Calculated properties

ZrAuAl (P63/mmc) by HSE06 → calculated band gap 0.00 eV